First-principles data

| crystal | system | method | remark | lowest principal component of the activation elastic dipole tensor, transition state minus the orientation average of the ground state (positive if the crystal expands) [eV] | ΔP2 (ΔP1 ≤ ΔP2 ≤ ΔP3), principal values of the saddle-point elastic dipole minus the orientation-averaged ground-state dipole, positive = expansive [eV] | largest principal value of the saddle-point elastic dipole tensor relative to the orientationally averaged ground-state dipole tensor (positive for lattice expansion) [eV] |
|---|---|---|---|---|---|---|
| cubic tantalum carbide | vacancy-assisted diffusion of substitutional B on C sites, path: the lowest for long-range travel | PBEsol | a rival form or path lies close; not checked against measurements | -2.4 | 3.6 | 23.5 |
| 3C-gallium phosphide | Au_i diffusion, path: the lowest for long-range travel, charge -1 | PBEsol | a rival form or path lies close; not checked against measurements | -6.3 | -1.0 | 5.5 |
| C-type scandium oxide | vacancy-assisted diffusion of substitutional Sn on Sc sites, path: the lowest for long-range travel, charge -2 | PBEsol | a rival form or path lies close; not checked against measurements | -8.5 | 0.3 | 13.7 |